Computed values

| Formula | Space group | System | Functional | Lowest zone-center optical phonon frequency (negative if imaginary) [cm-1] |
|---|---|---|---|---|
| rock-salt PbTe | #225 | (110) in-plane biaxial strain of -0.5% | GGA-PBE | 25.52 |